Calculated properties

NbRu [Cmmm]
functional: DFT (r2SCAN)
density of states within about 0.2 eV of the Fermi level: 1.147 states/eV per atom
mean Fermi velocity: 4.778 10⁵ m/s
energy relative to the CsCl type structure: 106.2 meV/atom

InAl3C3 [P-6m2]
functional: DFT (r2SCAN)
density of states within about 0.2 eV of the Fermi level: 0.210 states/eV per atom

CdO [Fm-3m], at 16 GPa
functional: DFT (PBEsol)
density of states within about 0.2 eV of the Fermi level: 0.034 states/eV per atom

Ge2SbGaTe5 [P3m1]
functional: revPBE
density of states within about 0.2 eV of the Fermi level: 0.278 states/eV per atom

TaHfC2 [P4/mmm]
functional: DFT (LDA)
density of states within about 0.2 eV of the Fermi level: 0.267 states/eV per atom
mean Fermi velocity: 7.867 10⁵ m/s

GeSiCSn [Pmm2], P = 1.5 GPa
functional: revPBE
density of states within about 0.2 eV of the Fermi level: 0.249 states/eV per atom
mean Fermi velocity: 8.771 10⁵ m/s

InGaNSb [R3m], +0.8% biaxial strain in the (0001) plane
functional: DFT (PBEsol)
density of states within about 0.2 eV of the Fermi level: 0.226 states/eV per atom
energy relative to the unstrained cell: 0.903 meV/atom
mean in-plane stress, positive in tension: 1.019 GPa

W4Mo3 [C2/m]
functional: DFT (PBE)
density of states within about 0.2 eV of the Fermi level: 0.533 states/eV per atom

SnGe [R-3m], -3% biaxial strain in the (11-20) plane
functional: DFT (r2SCAN)
density of states within about 0.2 eV of the Fermi level: 0.148 states/eV per atom
energy relative to the unstrained cell: 17.75 meV/atom
mean in-plane stress, positive in tension: -3.200 GPa

PtPd2NiSi4 [Pm], (001) biaxial strain, ε∥ = +2%, ε⊥ = 0
functional: DFT (PBE)
density of states within about 0.2 eV of the Fermi level: 0.300 states/eV per atom
energy relative to the unstrained cell: 11.77 meV/atom
mean in-plane stress, positive in tension: 6.211 GPa

Cd4S2SeTe [Pm]
functional: r²SCAN+rVV10
density of states within about 0.2 eV of the Fermi level: 0.091 states/eV per atom

AlMo [Cmmm]
functional: DFT (PBEsol)
density of states within about 0.2 eV of the Fermi level: 0.583 states/eV per atom

CuSbTe2 [R3m]
functional: DFT (LDA)
density of states within about 0.2 eV of the Fermi level: 0.443 states/eV per atom
mean Fermi velocity: 4.459 10⁵ m/s

TaCoTi [P3m1]
functional: RPBE
density of states within about 0.2 eV of the Fermi level: 1.434 states/eV per atom
mean Fermi velocity: 1.999 10⁵ m/s
spin polarisation near the Fermi level: 23.64 %
largest spin moment on one atom: 0.664 μB

Si5C3 [Pm], at 12 GPa
functional: DFT (PBEsol)
density of states within about 0.2 eV of the Fermi level: 0.229 states/eV per atom

Sc2AlP3 [P-6m2]
functional: PBE+rVV10L
density of states within about 0.2 eV of the Fermi level: 0.186 states/eV per atom

ZrHfN2 [P4/mmm]
functional: DFT (r2SCAN)
density of states within about 0.2 eV of the Fermi level: 0.305 states/eV per atom
mean Fermi velocity: 10.24 10⁵ m/s

Mo [Im-3m]
functional: DFT (PBE)
density of states within about 0.2 eV of the Fermi level: 0.639 states/eV per atom
mean Fermi velocity: 7.783 10⁵ m/s

AgIn [Pm-3m]
functional: SCAN
density of states within about 0.2 eV of the Fermi level: 0.379 states/eV per atom
mean Fermi velocity: 12.68 10⁵ m/s

Ag3Cd [P63/mmc], +1.5% [0001] uniaxial strain
functional: DFT (PBE)
density of states within about 0.2 eV of the Fermi level: 0.232 states/eV per atom
energy relative to the unstrained cell: 2.045 meV/atom
uniaxial stress, positive in tension: 2.322 GPa

epsilon-Ti2N [P42/mnm]
functional: DFT (PBEsol)
density of states within about 0.2 eV of the Fermi level: 0.475 states/eV per atom
shear modulus (Hill average): 127.0 GPa
Young's modulus (Hill average): 319.4 GPa
elastic constant C11: 323.1 GPa
elastic constant C12: 207.1 GPa
elastic constant C13: 114.7 GPa

ReSSe, nanosheet, in the VSSe lattice
functional: DFT (r2SCAN)
density of states within about 0.2 eV of the Fermi level: 0.343 states/eV per atom

NbAl2 [Fm-3m]
functional: DFT (PBE)
remark: doubtful
density of states within about 0.2 eV of the Fermi level: 1.109 states/eV per atom

NbWAsP3 [Cm]
functional: DFT (r2SCAN)
density of states within about 0.2 eV of the Fermi level: 0.384 states/eV per atom